[HSE06 with spin-orbit coupling where it matters, at 300 K] Ag2 S3 Se1 Sn1 Zn1 in Cm: hole density-of-states effective mass (HSE06) = 1.20 mₑ